DFT results

Formula	Symmetry	Functional	Result
LaPd2Zn4	P4_2/mnm, #136	r2SCAN	occupation n_3d per Zn atom 10; zinc 3d band centre (filled states only, Fermi level at zero) -7.49 eV
Zr3TiSn	P2_1/c, #14	r2SCAN	occupation n_4d per Zr atom 3.2; zirconium 4d band centre (filled states only, Fermi level at zero) -1.41 eV; occupation n_3d per Ti atom 2.8; titanium 3d band centre (filled states only, Fermi level at zero) -1.05 eV; occupation n_5s per Sn atom 1.3; tin 5s band centre (filled states only, Fermi level at zero) -7.93 eV
Sc2TaRh3	Cmmm, #65	r2SCAN	occupation n_3d per Sc atom 1.8; scandium 3d band centre (filled states only, Fermi level at zero) -2.84 eV; occupation n_5d per Ta atom 3.8; tantalum 5d band centre (filled states only, Fermi level at zero) -3.43 eV; occupation n_4d per Rh atom 8.3; rhodium 4d band centre (filled states only, Fermi level at zero) -3.27 eV
VRh2Cu	Fm-3m, #225	r2SCAN	occupation n_3d per V atom 3.7; vanadium 3d band centre (filled states only, Fermi level at zero) -2.88 eV; occupation n_4d per Rh atom 8.3; rhodium 4d band centre (filled states only, Fermi level at zero) -3.32 eV; occupation n_3d per Cu atom 9.7; copper 3d band centre (filled states only, Fermi level at zero) -2.79 eV
BiTaO4	I4_1/a, #88	r2SCAN	occupation n_6s per Bi atom 1.8; bismuth 6s band centre (filled states only, valence band top at zero) -7.96 eV; occupation n_6p per Bi atom 1.1; bismuth 6p band centre (filled states only, valence band top at zero) -4.40 eV; occupation n_5d per Ta atom 2.4; tantalum 5d band centre (filled states only, valence band top at zero) -3.88 eV
Ni21InB20	Pm-3m	r2SCAN	occupation n_2p per B atom 2.8; boron 2p band centre (filled states only, Fermi level at zero) -6.01 eV
Cs2NaZrOF5	I4mm, #107	r2SCAN	occupation n_5p per Cs atom 5.9; cesium 5p band centre (filled states only, valence band top at zero) -5.95 eV; occupation n_4d per Zr atom 1.7; zirconium 4d band centre (filled states only, valence band top at zero) -2.79 eV; occupation n_2p per O atom 4.9; oxygen 2p band centre (filled states only, valence band top at zero) -0.27 eV
Mg3Ga7	C2/m, #12	r2SCAN	occupation n_4s per Ga atom 1.3; gallium 4s band centre (filled states only, Fermi level at zero) -5.70 eV; occupation n_4p per Ga atom 2.3; gallium 4p band centre (filled states only, Fermi level at zero) -3.79 eV
ScVO3	R-3, #148	r2SCAN+U	occupation n_3d per Sc atom 1.2; scandium 3d band centre (filled states only, valence band top at zero) -4.56 eV; occupation n_3d per V atom 3.1; vanadium 3d band centre (filled states only, valence band top at zero) -2.37 eV; occupation n_2p per O atom 5.0; oxygen 2p band centre (filled states only, valence band top at zero) -4.14 eV
CuMnIO6	P4_2nm, #102	r2SCAN	occupation n_2p per O atom 4.9; oxygen 2p band centre (filled states only, valence band top at zero) -4.52 eV
ScNiBC	P4/nmm	r2SCAN	occupation n_3d per Sc atom 1.7; scandium 3d band centre (filled states only, Fermi level at zero) -2.91 eV; occupation n_3d per Ni atom 8.8; nickel 3d band centre (filled states only, Fermi level at zero) -2.47 eV; occupation n_2p per B atom 2.6; occupation n_2p per C atom 3.4
La4CoBi	C2/m, #12	r2SCAN	occupation n_6s per Bi atom 1.6; bismuth 6s band centre (filled states only, Fermi level at zero) -11.03 eV; occupation n_6p per Bi atom 3.6; bismuth 6p band centre (filled states only, Fermi level at zero) -2.70 eV
InAl2SnS6	C2/c, #15	r2SCAN	occupation n_5p per Sn atom 1.8; occupation n_3p per S atom 4.7; sulfur 3p band centre (filled states only, Fermi level at zero) -3.65 eV
PbC4O4	I41/amd	r2SCAN	occupation n_2p per O atom 4.7; oxygen 2p band centre (filled states only, valence band top at zero) -3.30 eV
Li2Pr2Ge3	Cmcm, #63	r2SCAN	occupation n_5d per Pr atom 2.2; praseodymium 5d band centre (filled states only, Fermi level at zero) -2.20 eV; occupation n_4s per Ge atom 1.4; germanium 4s band centre (filled states only, Fermi level at zero) -8.45 eV; occupation n_4p per Ge atom 3.1; germanium 4p band centre (filled states only, Fermi level at zero) -2.32 eV
In2CrZr2S6	C2/m, #12	r2SCAN	occupation n_5s per In atom 1.8; indium 5s band centre (filled states only, valence band top at zero) -4.01 eV; occupation n_5p per In atom 1.0; occupation n_3d per Cr atom 4.7; chromium 3d band centre (filled states only, valence band top at zero) -2.50 eV; occupation n_4d per Zr atom 2.6
BaPtAs	P-6m2	r2SCAN+rVV10	occupation n_5p per Ba atom 6.0; barium 5p band centre (filled states only, Fermi level at zero) -13.13 eV; occupation n_5d per Pt atom 9.2; platinum 5d band centre (filled states only, Fermi level at zero) -2.88 eV; occupation n_4s per As atom 1.7; arsenic 4s band centre (filled states only, Fermi level at zero) -10.85 eV
Cu2As4S3Cl2	P2_1/m, #11	r2SCAN+rVV10	occupation n_3d per Cu atom 9.7; copper 3d band centre (filled states only, valence band top at zero) -1.28 eV; occupation n_4s per As atom 1.8; arsenic 4s band centre (filled states only, valence band top at zero) -10.34 eV; occupation n_4p per As atom 3.0; occupation n_3p per S atom 4.4
Ti2V11	R-3m, #166	r2SCAN	occupation n_3d per Ti atom 2.9; titanium 3d band centre (filled states only, Fermi level at zero) -1.00 eV; occupation n_3d per V atom 4.0; vanadium 3d band centre (filled states only, Fermi level at zero) -1.27 eV
SC16 GaAs	-	r2SCAN	occupation n_4s per Ga atom 1.1; gallium 4s band centre (filled states only, Fermi level at zero) -6.99 eV; occupation n_4p per Ga atom 1.8; occupation n_4s per As atom 1.5; arsenic 4s band centre (filled states only, Fermi level at zero) -11.11 eV; occupation n_4p per As atom 3.6
CaRhAl	Pbcm, #57	r2SCAN	occupation n_4d per Rh atom 8.7; rhodium 4d band centre (filled states only, Fermi level at zero) -2.37 eV; occupation n_3p per Al atom 2.3; aluminum 3p band centre (filled states only, Fermi level at zero) -2.93 eV
Y3Ge2Se	Immm, #71	r2SCAN	occupation n_4d per Y atom 2.0; yttrium 4d band centre (filled states only, Fermi level at zero) -2.12 eV; occupation n_4s per Ge atom 1.4; germanium 4s band centre (filled states only, Fermi level at zero) -7.62 eV; occupation n_4p per Ge atom 3.1; germanium 4p band centre (filled states only, Fermi level at zero) -1.19 eV
C10H5N3O2	Pna2_1, #33	r2SCAN+rVV10	occupation n_2p per N atom 2.9; nitrogen 2p band centre (filled states only, valence band top at zero) -3.55 eV
Mg4Mn5Te3O18	C2/c, #15	r2SCAN+U	occupation n_3d per Mn atom 5.2; manganese 3d band centre (filled states only, valence band top at zero) -2.46 eV; occupation n_5s per Te atom 0.7; tellurium 5s band centre (filled states only, valence band top at zero) -10.69 eV; occupation n_5p per Te atom 1.2; tellurium 5p band centre (filled states only, valence band top at zero) -6.79 eV
Cu3Au3Ga	P6_3/m, #176	r2SCAN	occupation n_4p per Ga atom 2.8; gallium 4p band centre (filled states only, Fermi level at zero) -4.09 eV
ZrNiZnIn	F-43m, #216	r2SCAN	occupation n_4d per Zr atom 3.5; zirconium 4d band centre (filled states only, Fermi level at zero) -2.72 eV; occupation n_3d per Ni atom 8.9; nickel 3d band centre (filled states only, Fermi level at zero) -2.10 eV; occupation n_3d per Zn atom 9.9; zinc 3d band centre (filled states only, Fermi level at zero) -8.27 eV
RbNaRuO3	C2/c, #15	r2SCAN	occupation n_4p per Rb atom 5.9; rubidium 4p band centre (filled states only, valence band top at zero) -11.77 eV; occupation n_4d per Ru atom 6.1; ruthenium 4d band centre (filled states only, valence band top at zero) -3.76 eV; occupation n_2p per O atom 5.0; oxygen 2p band centre (filled states only, valence band top at zero) -4.88 eV
La6Sb2TeSe3	C2/m, #12	r2SCAN+rVV10	occupation n_5d per La atom 2.1; occupation n_4f per La atom 0.2; lanthanum 4f band centre (filled states only, Fermi level at zero) -2.12 eV; occupation n_5s per Sb atom 1.5; antimony 5s band centre (filled states only, Fermi level at zero) -9.25 eV; occupation n_5p per Sb atom 3.7
Ba2BePaS5	P2_1, #4	r2SCAN+rVV10	occupation n_5p per Ba atom 6.0; barium 5p band centre (filled states only, valence band top at zero) -13.50 eV; occupation n_6d per Pa atom 2.4; occupation n_5f per Pa atom 1.8; protactinium 5f band centre (filled states only, valence band top at zero) -1.29 eV; occupation n_3p per S atom 4.9
C14H20CuN4O12Zn	P-1, #2	r2SCAN+rVV10	occupation n_2p per N atom 4.1; nitrogen 2p band centre (filled states only, valence band top at zero) -6.15 eV; occupation n_1s per H atom 0.5; hydrogen 1s band centre (filled states only, valence band top at zero) -6.87 eV; occupation n_3d per Cu atom 9.3; copper 3d band centre (filled states only, valence band top at zero) -2.25 eV
C18H15N3O4	P-1, #2	r2SCAN+rVV10	occupation n_2p per C atom 2.7; carbon 2p band centre (filled states only, valence band top at zero) -5.12 eV; occupation n_1s per H atom 0.7; hydrogen 1s band centre (filled states only, valence band top at zero) -5.78 eV; occupation n_2p per O atom 4.4; oxygen 2p band centre (filled states only, valence band top at zero) -4.12 eV
Pd2ZrGa	Fm-3m, #225	r2SCAN	occupation n_4p per Ga atom 2.5; gallium 4p band centre (filled states only, Fermi level at zero) -3.13 eV